DFT results

Task: estimate the EV93 result for GeSb4S7 [P-3m1] (+0.75% biaxial strain in the (0001) plane) (remark: doubtful).
Answer: directionally averaged hole effective mass (harmonic mean) 0.551 m₀

Task: estimate the DFT-r2SCAN result for Tl3MnCl5 [I4/mcm] (remark: doubtful).
Answer: directionally averaged hole effective mass (harmonic mean) 1.698 m₀